DFT results

crystal  symmetry  case  method  remark  m_e* [m_0]
CdI2-type NiO₂  -  +3% strain along [0001], no Poisson relaxation  mTASK  -  1.16
orthorhombic Cs₂YbBrCl₃  Cmcm  -  mTASK  -  0.67
monoclinic SnS₂  P2₁/c  -  r2SCAN+D3(BJ)  -  0.32
trigonal GaBN₂  P3m1  +2% biaxial strain in (0001), no Poisson relaxation  SCAN  -  0.32
orthorhombic CBr₂Se₄  Pna2₁  ε_[010] = -1.5%, uniaxial  rVV10  doubtful: it relaxed to a cell whose proportions differ from the given one's by over 8%  0.44
Li4HfS4  I-42m  -  HSE  -  0.67
orthorhombic BaSrRhH₅  Imm2  ε_[100] = -2.4%, uniaxial  MS2  -  0.70
alpha-NiMoO₄  -  +2.4% biaxial strain in (001), no Poisson relaxation  r²SCAN  doubtful  1.89
trigonal CaBi₂O₆  P-31m  (10-10) in-plane biaxial strain of +0.5%  r²SCAN  -  0.37
cubic Rb₃RhH₆  Fm-3m  under 6 GPa  r²SCAN  -  0.57
orthorhombic GeI₃F  Pnma  under 4.5 GPa  r2SCAN+D3(BJ)  -  0.61
SnPt3S8  C2/m  -  optB88-vdW  -  0.46
trigonal ordered Mg₀.₅Zn₀.₅MoN₂  P-3m1  -  r2SCAN+rVV10  -  0.70
trigonal Mg₃Zn₃Se₄Te₂  P3m1  -  AM05  -  0.14
Ba2SrS3  P-3m1  -  HSE  -  0.43
monoclinic BaNa₂GeSSe₃  Cm  (001) in-plane biaxial strain of +2%  LMBJ  -  0.64
orthorhombic Ga₄Al₃Sb₄As₃  Imm2  -  r²SCAN  doubtful  0.08
Ga5Sb2AsS3  Pmm2  -  GGA-PBEsol  doubtful: the gap is so narrow that the bands may be inverted  0.21
cubic LiScRhSb  F-43m  -  HSE  -  0.41
orthorhombic MgPbZn₂Te₄  Amm2  -  EV93  -  0.22
orthorhombic Ag₂InF₅  Cmcm  +1% biaxial strain in (010), no Poisson relaxation  r²SCAN  -  0.51
monoclinic Ca₂AgBiTe₄  P2/m  -  AM05  doubtful  0.18
cubic spinel ZnGa₂O₄  -  -  GLLB-SC  -  0.29
monoclinic Y₂Si₂O₇  P2₁/m  (010) in-plane biaxial strain of +0.5%  GGA-PBEsol  -  0.47
monoclinic Rb₆H₄ClF  C2/m  -  r²SCAN  -  0.53
α-O  C2/m  -3% biaxial strain in the (100) plane  DFT-LDA  -  2.19
monoclinic ordered AgAlS₁.₅Te₀.₅  C2  ε_[001] = -0.8%, uniaxial  HSE  -  0.22
triclinic ordered Hf₀.₁₂₅Ti₀.₈₇₅O₂  P1  +2% strain along [001], no Poisson relaxation  GGA-PBEsol  -  1.65
chalcopyrite CuBSe2  I-42d  at 6 GPa  r²SCAN  -  0.41
monoclinic ordered Al₀.₅Ga₀.₅S  Cm  -  vdW-DF2  doubtful  0.53
C2N4O4Se3  C2/c  on the lattice of C2N4O4S3  DFT-LDA  -  1.94
orthorhombic ordered In₀.₅Sc₀.₅N  Pmc2₁  -  TPSS  -  0.33